Computed values

Compound & Space group & Case & Functional & Result \\
\hline
RuW$_{3}$ & #71 & - & DFT (LDA) & density of states within about 0.2 eV of the Fermi level 0.842 states/eV per atom; mean Fermi velocity 4.142 10⁵ m/s \\
BaS$_{4}$Sr$_{3}$ & #123 & - & DFT-HSE06 & volume 29.0 Å³ per atom \\
ZrTiN2 & P-6m2 & - & DFT-PBEsol & resistivity from phonons at 300 K (in the basal plane) 23.74 μΩ cm; resistivity from phonons at 300 K (along c) 9.389 μΩ cm; electron-phonon coupling constant λ 0.312; electrons' mean free path at 300 K 10.09 nm \\
rhombohedral Ca3SiO5 & R3m & - & DFT (LDA) & calculated smallest direct gap 3.185 eV \\
titanium (Ti) & #191 & -0.75% strain applied along the [0001] axis & DFT (LDA) & density of states within about 0.2 eV of the Fermi level 1.041 states/eV per atom; mean Fermi velocity 2.198 10⁵ m/s; energy relative to the unstrained cell 0.720 meV/atom; uniaxial stress, positive in tension -1.806 GPa \\
MgPbHg2S4 & Cm & - & HISS & calculated band gap 1.29 eV \\
Br$_{6}$Cs$_{2}$Th & #164 & - & PET-OMat-S (machine-learned potential) & elastic constant C44 1.05 GPa; highest zone-centre vibration of the computed cell 178.5 cm⁻¹; Poisson's ratio (Hill average) 0.338; longitudinal speed of sound in a polycrystal 1.610 km/s; transverse speed of sound in a polycrystal 0.797 km/s; elastic Debye temperature 76.45 K \\
GeNi$_{2}$SiV$_{2}$ & #99 & - & DFT-r2SCAN & density of states within about 0.2 eV of the Fermi level 0.902 states/eV per atom; Drude plasma energy (mean over directions) 3.518 eV; Drude plasma energy (in the basal plane) 2.890 eV; Drude plasma energy (along c) 4.520 eV; resistivity times mean free path, ρλ (mean over directions) 11.17 10⁻¹⁶ Ω m²; resistivity times mean free path, ρλ (in the basal plane) 15.75 10⁻¹⁶ Ω m² \\
Br$_{2}$ILi & #194 & - & rev-vdW-DF2 & formation energy -1.06 eV per atom \\
AgAuLaLi & #160 & using the LaPdAuAg cell parameters & DFT-r2SCAN & resistivity times mean free path, ρλ (in the basal plane) 16.74 10⁻¹⁶ Ω m² \\
O$_{6}$SiTi$_{2}$ & #5 & - & DFT-PBEsol & formation energy -2.98 eV per atom \\
O$_{6}$ScSr$_{2}$Ta & #148 & - & DFT-PBEsol & electron effective mass 0.74 electron masses \\